Compound  Space group  System  Functional  Remark  Result
ZrAl  Cmcm, No. 63  Al excess of 0.2 at.%  PBEsol + transition-state theory with r²SCAN vibrations  the same calculation in r2SCAN missed its lab check on diffusion in compounds; a lower path may exist  E_a of the net-transport (non-tracer) diffusivity of Zr along b at 300 °C 3.90 eV; base-10 logarithm of the net-transport diffusion coefficient of zirconium along [010], as distinct from its tracer value, in cm²/s at 100 °C -55.8; base-10 logarithm of the net-transport diffusion coefficient of zirconium along [010], as distinct from its tracer value, in cm²/s at 300 °C -37.6; base-10 logarithm of the net-transport diffusion coefficient of zirconium along [010], as distinct from its tracer value, in cm²/s at 400 °C -32.5
Al3Zr  I4/mmm, No. 139  stoichiometric, D0_23 structure  PBEsol + transition-state theory with r²SCAN vibrations  the same calculation in r2SCAN missed its lab check on diffusion in compounds; may not be converged with the cell's size; a lower path may exist  E_a(Zr, ∥ c, 300 °C) for net transport, non-tracer 5.34 eV; log10 of the mass-transport (non-tracer) diffusion coefficient of Zr along the c axis in cm²/s at 100 °C -71.6; log10 of the mass-transport (non-tracer) diffusion coefficient of Zr along the c axis in cm²/s at 300 °C -46.4; log10 of the mass-transport (non-tracer) diffusion coefficient of Zr along the c axis in cm²/s at 400 °C -39.4